Simulation summary

According to Boltzmann equation in r2SCAN, with Y's mass set to 175, LaY(BO3)2 (P21/c) (temperature: 300, mass of: Y, mass: 175.0) has a lattice thermal conductivity along the most conductive direction at 300 K (BTE, r2SCAN, atomic mass of one element changed) of 1.64 W m-1 K-1, a lattice thermal conductivity along the least conductive direction at 300 K (BTE, r2SCAN, one element's atomic mass modified) of 1.35 W m-1 K-1, a lattice thermal conductivity anisotropy κ_max/κ_min at 300 K with one element's mass changed (BTE, r2SCAN) of 1.22, an average phonon linewidth-to-frequency ratio at 300 K from the r2SCAN Boltzmann transport equation with the mass of one element modified of 3.50 %, a relative coherence contribution to the lattice thermal conductivity at 300 K (BTE, r2SCAN, one element's mass changed) of 29.00 % and a Γ_4ph/Γ_total of heat-carrying phonons at 300 K (r2SCAN, BTE, mass of one element changed) of 15.4 %.